Computed values

tetragonal Ca₃BN₃ (space group #123), native nitrogen interstitial by HSE06 → (0/+) thermodynamic transition level above the valence band edge 0.61 eV, (0/+) thermodynamic transition level below the conduction band edge 0.72 eV, (−/0) thermodynamic transition level above the valence band edge 0.82 eV, (−/0) thermodynamic transition level below the conduction band edge 0.51 eV, (3−/−) thermodynamic transition level above the valence band edge 0.93 eV, (3−/−) thermodynamic transition level below the conduction band edge 0.40 eV
yavapaiite-type BaGe(PO₄)₂ (space group #12), fluorine dopant on an oxygen site, Wyck. 4i, x/a = 0.32, y/b = 0, z/c = 0.88 by HSE06 → (−/+) thermodynamic transition level above the valence band edge 4.38 eV, (−/+) thermodynamic transition level below the conduction band edge 2.16 eV
hexagonal Sr₄Nb₂O₉ (space group #176), chlorine dopant on an oxygen site, Wyck. 12i, x/a = 0.08, y/b = 0.35, z/c = 0.6 by r²SCAN with HSE06 band edges → number of unpaired electrons in the +1 charge state 0.00, number of unpaired electrons in the 0 charge state 1, number of unpaired electrons in the -1 charge state 0.00
tetragonal KNa₂BN₂ (space group #139), (100) surface, KNa₂BN₂ termination above KNa₂BN₂, from the bulk band edges by HSE06 → VBM depth below vacuum 2.80 eV